GaMgZn2Sr [I4mm]; optB88-vdW; density of states within about 0.2 eV of the Fermi level 0.501 states/eV per atom
InHf2C MAX phase, P = 4 GPa; r²SCAN; calculated band gap 0.00 eV; vs measured: InHf2C (211 MAX phase, P63/mmc) at ambient pressure: band gap 0 eV (a metal, no gap)